Within LAK on r2SCAN geometries, an In atom (bonded to 5 O; to 4 O without the defect; 2.65 Å from the defect) at interstitial H (charge +1; as a hydroxyl; nearest metals Zn at 2.4 Å, In at 2.7 Å, In at 2.8 Å, In at 3.0 Å and In at 3.5 Å) in indium zinc oxide (amorphous, 5 In per 1 Zn) (remark: such values missed their lab check, which had only other elements; a learned potential made the glass) is found to have a quadrupole coupling constant C_Q of ¹¹⁵In of -215 MHz. An In atom (bonded to 5 O; to 6 O without the defect; 2.34 Å from the defect) at an O vacancy (charge +2; the missing O was bonded to 2 In and 2 Zn; nearest metals Zn at 2.1 Å, In at 2.3 Å, Zn at 2.5 Å, In at 3.0 Å and In at 3.6 Å) in indium zinc oxide (amorphous, 1 In per 1 Zn) was studied in r2SCAN (remark: such values missed their lab check, which had only other elements; a learned potential made the glass; includes a lasting rearrangement of the glass), where its quadrupole coupling constant C_Q of ¹¹⁵In equals 297 MHz and its asymmetry parameter η of the electric field gradient tensor equals 0.47.